Calculated properties

When AlN (No. 187) is calculated with AM05 (remark: doubtful: it includes the strain energy of another functional's geometry), the ΔE relative to the ZB phase is 734.7 meV/atom.